DFT results

- yttrium zirconate pyrochlore, +2.4% axial strain in the [001] direction: SevenNet-l3i5 (machine-learned potential) strain energy Es 5.992 meV per atom, σ_uniaxial (tensile > 0) 5.970 GPa
- PbCdSTe (R3m, no. 160), (0001)-plane biaxial strain: -3%: GGA-PBEsol strain energy Es 13.34 meV per atom, mean in-plane stress σ∥ (positive = tensile) -2.671 GPa
- BaSr3O3 (Imm2), -0.5% biaxial strain in the (001) plane: GGA-PBEsol strain energy Es 0.178 meV per atom, mean in-plane stress σ∥ (positive = tensile) -0.172 GPa
- Pb₃SnSe₂Te₂ (P4/mmm, no. 123), +1.5% axial strain in the [110] direction: GGA-PBEsol strain energy Es 2.656 meV per atom, σ_uniaxial (tensile > 0) 1.830 GPa
- ordered Si₀.₅Ge₁.₅N₂O (P1, no. 1), +4.5% biaxial strain in (001), no Poisson relaxation: HSE (remark: doubtful: two programs disagree under PBEsol) strain energy Es 48.30 meV per atom
- Hf₂CN₄ (P3̄m1, no. 164), +3% biaxial strain in (0001), no Poisson relaxation: PET-OMat-S+D3(BJ) (machine-learned potential) strain energy Es 25.96 meV per atom, mean in-plane stress σ∥ (positive = tensile) 10.53 GPa
- ordered Cd₀.₅Zn₀.₅Se (P3m1, no. 156), (0001)-plane biaxial strain: -3.6%: PET-OMat-S+D3(BJ) (machine-learned potential) strain energy Es 20.79 meV per atom, mean in-plane stress σ∥ (positive = tensile) -3.706 GPa
- ordered Hg₀.₂Zn₀.₈S₀.₄Te₀.₆ (R3m, no. 160), (0001)-plane biaxial strain: +1%: r²SCAN strain energy Es 1.482 meV per atom, mean in-plane stress σ∥ (positive = tensile) 0.946 GPa
- WMoRu₅Ag (Amm2, no. 38), (001)-plane biaxial strain: +2.4%: PET-MAD-S 1.6 (machine-learned potential) strain energy Es 21.15 meV per atom, mean in-plane stress σ∥ (positive = tensile) 9.781 GPa
- ZrSeS (P-4m2), +1% uniaxial strain along [100], other dimensions held: r²SCAN strain energy Es 0.577 meV per atom, σ_uniaxial (tensile > 0) 0.819 GPa
- CoNi₅ (C2/m, no. 12), (001)-plane biaxial strain: +2%: MEAM (force field) strain energy Es 10.12 meV per atom, mean in-plane stress σ∥ (positive = tensile) 6.986 GPa
- Sr₂Cu₂O₅ (Pbam, no. 55), -1.2% axial strain in the [100] direction: HSE strain energy Es 0.733 meV per atom, σ_uniaxial (tensile > 0) -1.609 GPa
- InAl₂ (P3̄m1, no. 164), (0001)-plane biaxial strain: -2%: r²SCAN (remark: doubtful) strain energy Es 7.000 meV per atom
- Ti4Mn3Fe (I4/mmm), -1.6% uniaxial strain along [001]: SevenNet-0 (machine-learned potential) strain energy Es 2.867 meV per atom, σ_uniaxial (tensile > 0) -4.225 GPa
- Sr₂CaMgCl₈ (Cmmm, no. 65), (100)-plane biaxial strain: +1%: MACE-MPA-0 (machine-learned potential) strain energy Es 1.151 meV per atom, mean in-plane stress σ∥ (positive = tensile) 0.604 GPa
- γ-silicon nitride, +0.8% axial strain in the [110] direction: PET-OMAD-S (machine-learned potential) strain energy Es 1.003 meV per atom, σ_uniaxial (tensile > 0) 4.794 GPa